{"formula": "CH3C(C)CH2 on the Al/Ni-terminated (110) surface of NiAl", "xc": "rev-vdW-DF2", "shortest adsorbate-to-substrate C–Ni bond distance [Å]": 1.90, "shortest adsorbate-to-substrate C–Al bond distance [Å]": 2.07, "length of the longest C-C bond within the adsorbed species [Å]": 1.51, "d_max(C-H) within the adsorbate [Å]": 1.10}
{"formula": "cyclo[CH2CH2CH2CHCH] adsorbed on Ni-terminated δ-Ni2Si(100) (axes b < a < c)", "xc": "rev-vdW-DF2", "shortest adsorbate-to-substrate C–Ni bond distance [Å]": 2.09, "length of the longest C-C bond within the adsorbed species [Å]": 1.54}
{"formula": "CH2CHC adsorbed on Ni(111)", "xc": "rev-vdW-DF2", "shortest adsorbate-to-substrate C–Ni bond distance [Å]": 1.84, "length of the longest C-C bond within the adsorbed species [Å]": 1.47, "C-H bond length of the adsorbed species [Å]": 1.10}
{"formula": "CpH adsorbed on bare NiSi(010), in the setting Pnma, whose b is the shortest axis", "case": "molecularly adsorbed at 0.89 per nm²", "xc": "r2SCAN+rVV10", "remark": "the thin slab distorts; the surface is metastable, as it has a lower form", "shortest C(adsorbate)-Ni(surface) bond length [Å]": 2.31, "shortest C(adsorbate)-Si(surface) bond length [Å]": 1.91, "largest C-C bond length change upon adsorption [Å]": 0.170, "maximum adsorption-induced C–H bond length change [Å]": 0.016}